Crystal  Space group  Theory  Remark  Bulk modulus [GPa]  experimental value
orthorhombic Ni4Pt5MnPd4  Amm2, No. 38  MACE-MPA-0 (machine-learned potential)  -  201  -
In3GaAl4As8  Pm  PBEsol  -  65  -
orthorhombic magnesium orthogermanate  Imma, No. 74  SevenNet-l3i5 (machine-learned potential)  -  148  Mg2GeO4 (phase not stated): bulk modulus 179 GPa
tetragonal BSi2P  I-42d, No. 122  r2SCAN  -  126  -
PtCu4Ni2  P-1  EAM (force field)  -  167  -
hexagonal AlNbTi  P63/mmc, No. 194  MACE-MPA-0 (machine-learned potential)  -  164  -
monoclinic AuNb4  C2/m, No. 12  PBEsol  -  187  -
tetragonal GaCuBr4  I-4, No. 82  PBEsol  -  9  -
orthorhombic Ge7C  Pmm2, No. 25  PET-OMat-S (machine-learned potential)  -  69  -
monoclinic Hg6CdZnS4Te2Se2  Cm, No. 8  Stillinger-Weber (force field)  -  58  -
hexagonal CdCaPH  P63mc, No. 186  PET-MAD-S 1.6 (machine-learned potential)  -  52  -
tetragonal Sn2Si5C  I-4, No. 82  PET-MAD-S 1.6 (machine-learned potential)  -  87  -
orthorhombic NiRbCsCl5  Imm2, No. 44  r2SCAN  -  13  -
monoclinic Al2S2Se  C2/m, No. 12  PET-MAD-S 1.6+D3(BJ) (machine-learned potential)  -  37  -
trigonal CuAgCo2  P3m1, No. 156  SevenNet-l3i5 (machine-learned potential)  -  157  -
hexagonal Zr3CN2  P-6m2, No. 187  PET-OMat-S (machine-learned potential)  -  223  -
monoclinic Cd4SeTe2S  Pm, No. 6  LDA  -  51  -
W8Mo  I4/mmm  EAM (force field)  -  301  -
monoclinic BeMgSe2  Cm, No. 8  PBEsol  -  61  -
monoclinic PdTa2S6  C2/m, No. 12  r2SCAN+D3(BJ)  -  49  -
monoclinic Ni2Pt2CoMn  P2/m, No. 10  PBEsol  -  206  -
rhombohedral Ru8SiGe7  R3, No. 146  MACE-MPA-0 (machine-learned potential)  -  172  -
In3Ga2PSb4  Imm2  PET-OMAD-S (machine-learned potential)  -  48  -
Cs6GaBAs4  C2  PET-OMat-S (machine-learned potential)  doubtful: it relaxed to a cell whose proportions differ from the given one's by over 8%  10  -
monoclinic HgCd4S3Te2  Cm, No. 8  Stillinger-Weber (force field)  -  52  -
Sc2TiSnN  P4/mmm  SevenNet-l3i5 (machine-learned potential)  -  106  -
monoclinic In2ZnCu2Se2S3  Cm, No. 8  MACE-MPA-0 (machine-learned potential)  -  60  -
orthorhombic Mo5V6Ti  Cmmm, No. 65  PET-OMat-S (machine-learned potential)  -  199  -
tetragonal SnCdTe2  P4/mmm, No. 123  PBEsol  -  52  -
Li2Mg2BiAs  P-4m2  PET-OMAD-S (machine-learned potential)  -  38  -
hexagonal InTi4C2P  P-6m2, No. 187  PET-OMat-S (machine-learned potential)  -  140  -
Fe5Pt4Pd  P2/m  EAM (force field)  -  206  -